Computed values

Q: What does PET-MAD (a learned potential, unrelaxed) give for sample 6 of the Si/amorphous Ti0.50Si0.50 junction with Si replaced by As at site 4 of the film (neighbour shell of 6 Ti and 1 Si)?
A: The ΔE_seg (bulk reference) is -0.788 eV.

Task: estimate the PET-MAD (a learned potential) result for the Σ5(310) Ir GB interstitially co-doped with B at position 1 and C at position 2.
Answer: grain boundary segregation energy per defect -1.50 eV, E_GB -0.512 J m⁻² and grain boundary expansion 0.700 Å

Task: estimate the PET-MAD (a learned potential) result for Ga hop along O–Y–O (Y for Si⁴⁺, Si(110)/SiO2 interface, model C, ε = +5.0%, around site 2, θ(Si–O–Si) = 123°, 140°).
Answer: hop reaction energy (E_FS − E_IS) 0.098 eV and diffusion barrier 0.146 eV

Q: What does PET-MAD (a learned potential) give for a Ru (10-12) grain boundary with C at interstitial site 2 and substitutional O at the tight site?
A: The grain boundary segregation energy per defect is -0.991 eV, the E_GB is -1.11 J m⁻² and the grain boundary expansion is 0.864 Å.

Q: What does r2SCAN give for a Σ3(111) grain boundary in Mo with O in hole 1 and O in hole 3, in a 2-fold cell?
A: The grain boundary segregation energy per defect is -2.00 eV, the grain boundary expansion is 0.667 Å and the area-specific resistance is 1.088 fΩ m².

Task: estimate the HSE06 + spin-orbit coupling result for Sb for Si in plane 3 (site 1, with 4 Si as neighbours) at a contact of amorphous Ti0.33Si0.67 on Si, sample 4.
Answer: ΔE_seg (bulk reference) -0.602 eV and change in electron Schottky barrier height -0.754 eV

Q: What does HSE06 (VASP, free layers: 2, layers: 4) give for O* on strained Cu(111) (ε = +6%)?
A: The adsorption energy of oxygen at a coverage of 1/4 ML is -1.78 eV, the differential E_ad of O (θ from 1/4 to 1/2 ML) is 0.0788 eV, the differential adsorption energy of oxygen on going from 1/2 to 1 monolayer is 1.24 eV and the ΔΦ at 1/4 ML is 0.92 eV.

Q: What does PET-MAD (a learned potential, unrelaxed) give for the B-on-Si substitution with 2 Ti, 1 Ge and 2 Si neighbours at the a-Ti0.62(Si,Ge)0.38-on-Si0.5Ge0.5 contact (layer 1, site 3, sample 1)?
A: The ΔE_seg (bulk reference) is -0.413 eV.

Q: What does PET-MAD (a learned potential) give for the Ru (10-14) grain boundary (structure 2) with vacancies at both the loose and tight sites?
A: The grain boundary segregation energy per defect is -1.97 eV, the E_GB is 1.91 J m⁻² and the grain boundary expansion is 0.221 Å.

Q: What does PET-MAD (a learned potential) give for a Σ3(111) grain boundary in Cu with P in hole 1?
A: The grain boundary segregation energy per defect is 0.733 eV, the E_GB is 2.15 J m⁻² and the grain boundary expansion is 2.09 Å.

Q: What does PET-MAD (a learned potential, unrelaxed) give for sample 16 of the contact of amorphous Ti0.50Si0.50 on silicon with Si replaced by In at plane 2, site 1 (4 Si neighbours)?
A: The ΔE_seg (bulk reference) is -0.23 eV.

Task: estimate the PET-MAD (a learned potential) result for Pb hopping along Si⁰-Si¹⁺-CH2(for O) at a Si(110)/SiO2 interface, model C (entry 45: Si-Si 2.39 Å, Si-O-Si 141°) at +5.0% strain.
Answer: energy of formation relative to the atom in the silicon crystal 2.81 eV and hop reaction energy (E_FS − E_IS) -1.76 eV